Computed values

KNa₂VO₈ (space group I4̄2m) / HSE06 (remark: doubtful: it includes the strain energy of another functional's geometry) / energy of mixing from K3VO8 and Na3VO8 in the I-42m structure: 14.52 meV/atom